Computed values

Formula, System, Functional, Remark, ¹⁷O quadrupole coupling constant (C_Q) [MHz], Asymmetry ηQ of the quadrupole coupling tensor
low-density non-crystalline InGaZnO4 (mass density 5.24 g/cm³), "O atom (neighbours Ga at 1.77 Å (which has 4 O), Zn at 1.96 Å (4 O), Zn at 1.99 Å (4 O); 3.01 Å from the defect) at an O vacancy holding one H (charge -1; as H on metal; the missing O was bonded to 2 Ga and 1 Zn; nearest metals Ga at 1.8 Å, Zn at 2.0 Å, Ga at 2.8 Å, Zn at 3.1 Å and Zn at 3.6 Å)", HSE06 on r2SCAN geometries, "such values missed their lab check; a learned potential made the glass; it may ionize in a larger cell; metals trap two of the electrons, and in HSE06 such forms are almost never as stable as charge +1", -4.84, 0.85